DFT results

When a C atom (bonded to 3 H and C) of intact adsorbed SiMe3(OEt) on surface-hydroxylated m-ZrO2(-111) (4.5 OH_br/nm²) (adsorption density 0.75 nm⁻²) is calculated with r2SCAN ΔSCF on r2SCAN+rVV10 geometries (remark: its lab check passed, but had no case like this; a bond of the surface opens), the C 1s core ionization energy (relative to the vacuum level of the surface with no adsorbate, calibrated using one experimental peak) is 290.27 eV. When a C atom (in a molecule with no bond to the surface; bonded to H, 2 C and Hf; one of 10 alike) of intact adsorbed HfCp2Me2 on (101) surface of α-cristobalite SiO2 with a single-silanol density of 4.9 nm⁻² (adsorption density 0.61 nm⁻²) is calculated with PBEsol ΔSCF on r2SCAN+rVV10 geometries (remark: its lab check passed, but had no case like this), the C 1s core ionization energy (relative to the vacuum level of the surface with no adsorbate, calibrated using one experimental peak) is 289.82 eV.